First-principles data

| Formula | Symmetry | Case | Functional | Remark | Surface energy σ [J/m^2] |
|---|---|---|---|---|---|
| CsTaSBr4 | No. 5 | (100) face, slab thickness = 16.9 Å | vdW-DF-cx | doubtful: it includes the strain energy of another functional's geometry | 0.14 |
| TlSe-type In0.5Ga0.5Se | - | (100) face, slab thickness = 4.1 Å | TM | doubtful: it includes the strain energy of another functional's geometry | 0.38 |